crystal; symmetry; system; theory; remark; result
In2GaAlSb4; R3m; -; revPBE; doubtful: it includes the strain energy of another functional's geometry; formation energy per atom -0.15 eV per atom
BeCo2Si; Fm-3m; (110) facet, 3.8 Å thin film; MACE-MPA-0 (machine-learned potential); -; surface energy 2.33 J m-2